Computed values

We ran r²SCAN on the (11-20) surface of Ti2(PO4)3 (space group R-3c) (terminated by 4 O, with P and 2 P beneath) and found that its O surface-atom displacement along the outward normal, referenced to the slab center is 0.01 Å.
When the (0001) surface of corundum-type Ti2O3 (space group R-3c) (ending in Ti over 3 O) is calculated with r²SCAN, the Ti surface-atom displacement along the outward normal, referenced to the slab center is -0.50 Å.
We ran r²SCAN on the (001) surface of BaPdSn (space group P2_1/c) (BaSn-terminated, with Pd beneath) and found that its Ba surface-atom displacement along the outward normal, referenced to the slab center is -0.02 Å and its Sn surface-atom displacement along the outward normal, referenced to the slab center is 0.00 Å.
When the (100) surface of CsCl-type TmTl (terminated by half a layer of Tm, with Tl beneath) is calculated with r²SCAN, the Tm surface-atom displacement along the outward normal, referenced to the slab center is -0.38 Å.
We ran r²SCAN on the (110) surface of MgP2O6 (space group C2/c) (O-terminated, with MgO beneath) and found that its O surface-atom displacement along the outward normal, referenced to the slab center is 0.13 Å.
When the (112) surface of SrS2 (space group I4/mcm) (S-terminated, with Sr2S2 beneath) is calculated with r²SCAN, the S surface-atom displacement along the outward normal, referenced to the slab center is -0.01 Å.
When the (010) surface of Y3Co2 (space group Pnnm) (Y-terminated, with Co, Y, Y and Co beneath) is calculated with r²SCAN, the Y surface-atom displacement along the outward normal, referenced to the slab center is -0.20 Å.
We ran r2SCAN+rVV10 on the (110) surface of BaSr3S4 (space group P4/mmm) (ending in BaSr3S4 over BaSr3S4) and found that its Ba surface-atom displacement along the outward normal, referenced to the slab center is 0.19 Å and its Sr surface-atom displacement along the outward normal, referenced to the slab center is -0.16 Å.
We ran r2SCAN+rVV10 on the (103) surface of chalcopyrite CdSnP2 (space group I-42d) (ending in half a plane of P over Sn, P and Cd) and found that its P surface-atom displacement along the outward normal, referenced to the slab center is -0.42 Å.
We ran r²SCAN on the (10-1) surface of Sr3WO6 (space group P2_1/c) (O-terminated, with O, O and Sr beneath) and found that its O surface-atom displacement along the outward normal, referenced to the slab center is -0.33 Å.
We ran r2SCAN+U on the (11-20) surface of Rb3Cr(OH)6 (space group R-3c) (terminated by 2 Rb, with 2 O beneath) and found that its Rb surface-atom displacement along the outward normal, referenced to the slab center is -0.24 Å.
We ran r²SCAN on the (100) surface of ThCr2B6 (space group Immm) (ThCr2B6-terminated, with ThCr2B6 beneath) and found that its Th surface-atom displacement along the outward normal, referenced to the slab center is 0.18 Å and its Cr surface-atom displacement along the outward normal, referenced to the slab center is -0.17 Å.
When the (011) surface of Ba2SnS3F2 (space group Pnma) (Ba-terminated, with S beneath) is calculated with r²SCAN, the Ba surface-atom displacement along the outward normal, referenced to the slab center is -0.31 Å.
We ran r²SCAN on the (10-2) surface of Sc6InS3 (space group P21/m) (ending in ScIn over Sc4S) and found that its In surface-atom displacement along the outward normal, referenced to the slab center is -0.02 Å and its Sc surface-atom displacement along the outward normal, referenced to the slab center is -0.63 Å.
When the (100) surface of MgCuAl2 (space group Cmcm) (MgCuAl2-terminated, with MgCuAl2 beneath) is calculated with r²SCAN, the Mg surface-atom displacement along the outward normal, referenced to the slab center is -0.09 Å, the Cu surface-atom displacement along the outward normal, referenced to the slab center is -0.06 Å and the Al surface-atom displacement along the outward normal, referenced to the slab center is -0.01 Å.
When the (011) surface of Au2InSn (space group Pmmn) (In-terminated, with 2 Au beneath) is calculated with r²SCAN, the In surface-atom displacement along the outward normal, referenced to the slab center is 0.01 Å.